With LAK on r²SCAN geometries, we obtain for a Zn atom (neighbours O at 1.88, 1.94, 2.05 and 2.06 Å; nearest metal Zn at 2.91 Å; 4.56 Å from the defect) at an O vacancy (charge +1; the missing O was bonded to 1 In and 2 Ga; nearest metals Ga at 1.7 Å, In at 2.2 Å, Ga at 2.5 Å, Zn at 3.0 Å and Ga at 3.5 Å) in amorphous InGaZnO₄ with a low mass density of 5.53 g cm⁻³ (remark: not checked against measurements; a learned potential made the glass; it may ionize in a larger cell; the isotropic part lacks core polarization; this form is never the stable one in HSE06) an isotropic ⁶⁷Zn hyperfine coupling of 21.8 MHz, a principal ⁶⁷Zn hyperfine value (smallest in size) of 21.0 MHz, a principal ⁶⁷Zn hyperfine value (middle in size) of 21.2 MHz and a principal ⁶⁷Zn hyperfine value (largest in size) of 23.2 MHz.